Calculated properties

According to DFT (PBEsol), Sr2YLuAg2Se6 [Cm] (remark: doubtful) has an average high-frequency dielectric constant of 8.266 and a zero-frequency electronic refractive index (directional average) of 2.875.

According to DFT (PBEsol), Na$_{3}$K$_{3}$Sb$_{2}$AsH$_{3}$ [R3, rhombohedral] (remark: doubtful) has an average high-frequency dielectric constant of 6.043 and a zero-frequency electronic refractive index (directional average) of 2.458.

At the DFT (PBEsol) level, Cs5HBrF3 [Cm] shows an average high-frequency dielectric constant of 2.643 and a zero-frequency electronic refractive index (directional average) of 1.626.

At the DFT (PBEsol) level, InRb$_{2}$CsBr$_{3}$Cl [Pm, monoclinic] shows an average high-frequency dielectric constant of 3.091 and a zero-frequency electronic refractive index (directional average) of 1.758.